Compound & Symmetry & System & Functional & Remark & Formation energy per atom [eV atom⁻¹] \\
\hline
VRuCoPt & Pmmm & - & PBEsol & - & -0.31 \\
RuPtCoNi2Al3 & R3m & 1 + 1 superlattice & r2SCAN & doubtful: it includes the strain energy of another functional's geometry & -0.57 \\
intermetallic ScNi$_4$Zn & F$\bar{4}$3m, no. 216 & - & mBEEF & doubtful: it includes the strain energy of another functional's geometry & -0.41 \\
MgCdGe$_2$P$_4$ & R3m, no. 160 & 2 + 2 superlattice & AM05 & doubtful: it includes the strain energy of another functional's geometry & -0.02 \\